Simulation summary

Sc3Cu2Al intermetallic in P4/mmm, No. 123, neutral aluminum on the scandium site (Al_Sc) (8-fold site), 24-atom simulation cell by r²SCAN-L => DOS near EF (about ±0.4 eV) 0.683 states/eV per atom
yttrium nickel silicide Y2Ni2Si in C2/m, No. 12 by HSE03 => DOS near EF (about ±0.4 eV) 0.512 states/eV per atom
TiMo3 intermetallic in Fm-3m, No. 225 by MN15-L => DOS near EF (about ±0.4 eV) 0.777 states/eV per atom
CuAl2O4 in I41/amd, Sn substituting for Cu, 1 in 4 by rev-vdW-DF2 => DOS near EF (about ±0.4 eV) 0.404 states/eV per atom, spin polarization around the Fermi energy -45.84 %, cell spin magnetic moment 1.03 Bohr magnetons, largest local magnetic moment (spin contribution) 0.303 Bohr magnetons
Pd2P in Fm-3m by SCAN+rVV10 => DOS near EF (about ±0.4 eV) 0.656 states/eV per atom
Na2RaAs2 in I4/mmm by DFT (PBEsol) => DOS near EF (about ±0.4 eV) 0.263 states/eV per atom
SSnTe in I41md, No. 109 by AM05 => DOS near EF (about ±0.4 eV) 0.365 states/eV per atom
ruthenium silicide Ru2Si in Pnma, No. 62 by DFT-LDA => DOS near EF (about ±0.4 eV) 0.798 states/eV per atom
SrPd2Bi intermetallic in R-3m, No. 166, neutral palladium self-interstitial (Pd_i), 32-atom simulation cell by DFT (PBEsol) => DOS near EF (about ±0.4 eV) 0.455 states/eV per atom
Ag12In3Sn intermetallic in Fmmm, No. 69 by hybrid DFT (HSE06) => DOS near EF (about ±0.4 eV) 0.266 states/eV per atom
strontium silver tin germanide Sr2Ag4SnGe3 in P-4m2, No. 115, neutral germanium on the silver site (Ge_Ag) (site 3 of 3), 30-atom simulation cell by HSEsol => DOS near EF (about ±0.4 eV) 0.336 states/eV per atom
TaPt2S5Te in Cm by DFT-LDA => DOS near EF (about ±0.4 eV) 0.291 states/eV per atom
Ag9Zn2Al in P4/mmm by DFT (PBEsol) => DOS near EF (about ±0.4 eV) 0.286 states/eV per atom
MoN in P63/mmc, Au substituting for Mo (site 2 of 2), 1 in 16 by optB88-vdW => DOS near EF (about ±0.4 eV) 0.445 states/eV per atom
WIr2Co intermetallic in Ama2, No. 40 by AM05 => DOS near EF (about ±0.4 eV) 0.713 states/eV per atom, largest local magnetic moment (spin contribution) 0.048 Bohr magnetons
Hf3Si2 in P4/mbm, Cd substituting for Hf (4-fold site), 16.7% Cd by r²SCAN+rVV10 => DOS near EF (about ±0.4 eV) 0.384 states/eV per atom